* [Pd(C3H2O4)2]²⁻ anion in water, square planar, singlet, ligand bound by 4 carboxyl O; ligand, in any protonation state: malonate: ωB97M-V/SMD//B3LYP-D4 with no outer waters ligand carboxyl O–Pd Wiberg bond order 0.35